Simulation summary

At the PBE level, tetragonal Sr₂FeVO₆ (P4/mmm) (at 4 GPa) shows a total magnetic moment per atom of 0.30 μ_B/atom. According to vdW-DF-C09, NiO (P4/mmm) (on the lattice of SnO) has a total magnetic moment per atom of 0.60 μ_B/atom. At the r2SCAN level, tetragonal MoTiTe₄ (P4/mmm) shows a total magnetic moment per atom of 0.51 μ_B/atom. At the r2SCAN level, hexagonal K₃Na₃MnO₄ (P6₃mc) shows a total magnetic moment per atom of 0.00 μ_B/atom. At the PBEsol level, tetragonal SmMn₂AlAs (I4mm) shows a total magnetic moment per atom of 1.92 μ_B/atom. According to r2SCAN, monoclinic Ba₂SbVO₆ (Pm) (remark: doubtful: the k-mesh, or the interpolation on it, may be too coarse) has a total magnetic moment per atom of 0.07 μ_B/atom. According to PBEsol, Y2AlCoO6 (P-6m2) (on the lattice of Y2MnCoO6) has a total magnetic moment per atom of 0.19 μ_B/atom. At the HSEsol level, a 2D slab of VOCl shows a total magnetic moment per atom of 0.67 μ_B/atom.